Computed values

formula & symmetry & system & theory & result & observed \\
\hline
CdSnO3 & C2/m, monoclinic & - & DFT-PBEsol & lattice constant a 13.94 Å; lattice constant b 3.290 Å; lattice constant c 6.316 Å; density 6.638 g/cm³; mean distance to the nearest neighbour 2.050 Å; β of the conventional cell 105.3 ° & CdSnO3 (perovskite type, Pnma): density 7.615 g/cm³ (X-ray cell volume) \\
Al3As2Sb & P3m1, trigonal & uniaxially strained by +1.5% along [1-100] & DFT-PBEsol & lattice constant a 4.161 Å; lattice constant c 20.33 Å; density 3.880 g/cm³; mean distance to the nearest neighbour 2.507 Å; shortest distance from As to its first shell of neighbours 2.471 Å; longest distance from As to its first shell of neighbours 2.521 Å & - \\
Sn3Se2Te & P-3m1 & +0.75% biaxial strain in the (0001) plane & DFT-PBEsol & lattice constant a 4.311 Å; lattice constant c 10.38 Å; density 6.380 g/cm³; mean distance to the nearest neighbour 3.009 Å; shortest distance from Sn to its first shell of neighbours 2.986 Å; longest distance from Sn to its first shell of neighbours 3.123 Å & - \\
ordered AlAs0.5Sb0.5 & R3m, rhombohedral & +1.6% equibiaxial strain in (0001) & DFT-PBE & lattice constant a 4.298 Å; lattice constant c 20.61 Å; density 3.787 g/cm³; mean distance to the nearest neighbour 2.557 Å; shortest distance from Al to its first shell of neighbours 2.490 Å; longest distance from Al to its first shell of neighbours 2.692 Å & - \\
ZnSiO3 & C2/m, monoclinic & uniaxially strained by -0.75% along [010] & DFT-PBEsol & lattice constant a 12.23 Å; lattice constant b 2.797 Å; lattice constant c 5.720 Å; density 4.980 g/cm³; mean distance to the nearest neighbour 1.765 Å; shortest distance from Zn to its first shell of neighbours 1.897 Å & unstrained ZnSiO3 (ilmenite, R-3): density 5.253 g/cm³ (X-ray density, powder X-ray diffraction) \\
Fe2Co3Ni3 & P4mm, tetragonal & - & DFT-PBEsol & lattice constant a 3.488 Å; lattice constant c 6.961 Å; density 9.111 g/cm³; mean distance to the nearest neighbour 2.454 Å & - \\
HgBiO2 & P6_3/mmc, hexagonal & - & PBE+D3(BJ) & lattice constant a 3.614 Å; lattice constant c 13.87 Å; density 9.350 g/cm³; mean distance to the nearest neighbour 2.294 Å; shortest distance from Bi to another atom 2.413 Å & - \\
Au4InAg & R3, rhombohedral & - & DFT-PBEsol & lattice constant a 5.043 Å; lattice constant c 14.42 Å; density 15.85 g/cm³; mean distance to the nearest neighbour 2.902 Å; shortest distance from In to its first shell of neighbours 2.912 Å; longest distance from In to its first shell of neighbours 2.946 Å & - \\